{"compound": "Ga3AlN3P", "space_group": "P3m1", "method": "PBEsol", "formation energy [eV/atom]": -0.5}